DFT results

[DFT-LDA] Ge2PBr, sheet, +1% biaxial strain in its plane: energy relative to the unstrained cell = 1.244 meV/atom, mean in-plane stress, positive in tension = 0.951 N/m
[GGA-PBE] MoAg in Cmmm, -2.4% biaxial strain in the (100) plane (remark: doubtful): energy relative to the unstrained cell = 2.746 meV/atom
[GGA-PBE] alpha-NaS, +3% uniaxial strain along [11-20], other dimensions held (remark: doubtful: it includes the strain energy of another functional's geometry): energy relative to the unstrained cell = -1.549 meV/atom
[GGA-PBEsol] 2H-CuInO2 in P63/mmc, +1% uniaxial strain along [0001]: energy relative to the unstrained cell = 1.007 meV/atom, uniaxial stress, positive in tension = 2.460 GPa
[GFN1-xTB (tight binding)] Ni8GeSi7 in Cm, -1.6% biaxial strain in the (001) plane (remark: doubtful: it relaxed to a cell whose proportions differ from the given one's by over 8%): energy relative to the unstrained cell = 0.936 meV/atom, mean in-plane stress, positive in tension = -1.219 GPa
[MACE-MPA-0 (machine-learned potential)] AlNbO4 in Cmmm, +2.4% biaxial strain in the (010) plane: energy relative to the unstrained cell = 17.43 meV/atom, mean in-plane stress, positive in tension = 10.51 GPa
[PET-MAD-S 1.6 (machine-learned potential)] ordered PbSe0.5Te0.5 in R-3m, +2% biaxial strain in the (0001) plane: energy relative to the unstrained cell = 3.999 meV/atom, mean in-plane stress, positive in tension = 0.999 GPa
[PET-OMat-S (machine-learned potential)] L12 AuCu3 in Pm-3m, -0.8% biaxial strain in the (001) plane: energy relative to the unstrained cell = 0.686 meV/atom, mean in-plane stress, positive in tension = -1.051 GPa
[PET-OMAD-S (machine-learned potential)] ordered CdTe0.75Se0.25 in P-43m, +5.4% shear strain between [001] and [110]: energy relative to the unstrained cell = 5.730 meV/atom, shear stress = 1.048 GPa
[MACE-MPA-0 (machine-learned potential)] RuMn3O8 in Pm, +0.8% uniaxial strain along [100] (remark: not the ground state): energy relative to the unstrained cell = 0.130 meV/atom, uniaxial stress, positive in tension = 0.507 GPa
[DFT-LDA] InGa2As2Sb in Imm2, +2% biaxial strain in the (001) plane, other dimensions held: energy relative to the unstrained cell = 8.421 meV/atom, mean in-plane stress, positive in tension = 2.504 GPa
[MACE-MPA-0 (machine-learned potential)] AlB2-type VB2, -1% biaxial strain in the (0001) plane: energy relative to the unstrained cell = 3.565 meV/atom, mean in-plane stress, positive in tension = -7.377 GPa
[SevenNet-l3i5+D3(BJ) (machine-learned potential)] ordered Si2.5Ge0.5N4 in Pm, -0.75% biaxial strain in the (001) plane: energy relative to the unstrained cell = 1.564 meV/atom, mean in-plane stress, positive in tension = -3.109 GPa
[PET-MAD-S 1.6 (machine-learned potential)] MgAg2GeTe4 in I-4, -1.6% biaxial strain in the (001) plane: energy relative to the unstrained cell = 1.952 meV/atom, mean in-plane stress, positive in tension = -0.621 GPa
[MACE-MPA-0 (machine-learned potential)] Pb3S2Se in P-3m1, +1.5% uniaxial strain along [11-20], other dimensions held: energy relative to the unstrained cell = 1.482 meV/atom, uniaxial stress, positive in tension = 1.110 GPa
[PET-MAD-S 1.6 (machine-learned potential)] cubic LaAlO3 in Pm-3m, +1.6% biaxial strain in the (001) plane: energy relative to the unstrained cell = 6.266 meV/atom, mean in-plane stress, positive in tension = 5.630 GPa